Simulation summary

## CeRu2Ge2 [No. 139], neutral cerium vacancy defect, vs. pure elements, 25 atoms/cell
DFT-r2SCAN results
remark: doubtful: it includes the strain energy of another functional's geometry
energy of formation: 4.94 eV

## ordered InTe0.125S0.25Se0.625 [No. 156], neutral selenium vacancy defect (site 5 of 5), vs. pure elements, 48 atoms/cell
optB88-vdW results
remark: doubtful: it includes the strain energy of another functional's geometry
energy of formation: 1.97 eV

## Pd5AuAs [P4/mmm], neutral Au vacancy, 28-atom cell, from the pure elements
DFT-PBEsol results
energy of formation: 1.95 eV

## TiSiO4 [No. 113], neutral interstitial oxygen, vs. pure elements, 48 atoms/cell
r2SCAN+rVV10 results
energy of formation: 2.20 eV